Computed values

Task: estimate the r2SCAN+rVV10 shifted to the HSE06 gap result for CsKZrSe$_3$ (C2/c).
Answer: calculated absorption edge offset above E$_g$ 0.16 eV, direct absorption onset at α = 10 μm⁻¹ 2.89 eV, direct optical absorption coefficient α at λ = 589 nm 0.00 per μm and photovoltaic efficiency limit of a 0.5 μm film from direct optical transitions 10.5 %

Task: estimate the r2SCAN shifted to the HSE06 gap result for Li$_2$YZrF$_8$ (I-4).
Answer: calculated absorption edge offset above E$_g$ 0.06 eV, direct absorption onset at α = 10 μm⁻¹ 10.09 eV, direct optical absorption coefficient α at λ = 589 nm 0.00 per μm and photovoltaic efficiency limit of a 0.5 μm film from direct optical transitions 1.8 %

Q: What does r2SCAN+rVV10 shifted to the HSE06 gap give for CsRb$_3$Au$_2$P$_2$ (Pm)?
A: The calculated absorption edge offset above E$_g$ is 0.34 eV, the direct absorption onset at α = 10 μm⁻¹ is 2.33 eV, the direct optical absorption coefficient α at λ = 589 nm is 2.5 per μm and the photovoltaic efficiency limit of a 0.5 μm film from direct optical transitions is 23.5 %.

Q: What does r2SCAN+rVV10 shifted to the HSE06 gap give for RhF$_4$ (Cmmm)?
A: The calculated absorption edge offset above E$_g$ is 0.47 eV, the direct absorption onset at α = 10 μm⁻¹ is 2.55 eV, the direct optical absorption coefficient α at λ = 589 nm is 0.46 per μm and the photovoltaic efficiency limit of a 0.5 μm film from direct optical transitions is 13.4 %.